At the DFT (r2SCAN) level, GaIrS (Pmn2₁, orthorhombic) shows a single-crystal elastic constant C11 of 253 GPa, a single-crystal elastic constant C12 of 92.1 GPa, a single-crystal elastic constant C13 of 45.6 GPa, a single-crystal elastic constant C22 of 272 GPa, a single-crystal elastic constant C23 of 105 GPa and a single-crystal elastic constant C33 of 286 GPa.

According to r2SCAN and PBEsol+U, BaFe₂S₃ (Pm, monoclinic) has a single-crystal elastic constant C11 of 52.9 GPa, a single-crystal elastic constant C12 of 27.7 GPa, a single-crystal elastic constant C13 of 26.2 GPa, a single-crystal elastic constant C22 of 106 GPa, a single-crystal elastic constant C23 of 30.1 GPa and a single-crystal elastic constant C33 of 60.7 GPa.

According to r2SCAN+rVV10 and r2SCAN, AgInSeS (Cc, monoclinic) has a single-crystal elastic constant C44 of 18.8 GPa, a single-crystal elastic constant C55 of 18.5 GPa, a single-crystal elastic constant C66 of 7.6 GPa, a single-crystal elastic constant C15 of -4.0 GPa, a single-crystal elastic constant C25 of -0.4 GPa and a single-crystal elastic constant C35 of -3.4 GPa.

According to DFT (r2SCAN), InAlN2 (Pna21) has a single-crystal elastic constant C11 of 298 GPa, a single-crystal elastic constant C12 of 127 GPa, a single-crystal elastic constant C13 of 94.8 GPa, a single-crystal elastic constant C22 of 298 GPa, a single-crystal elastic constant C23 of 104 GPa and a single-crystal elastic constant C33 of 323 GPa.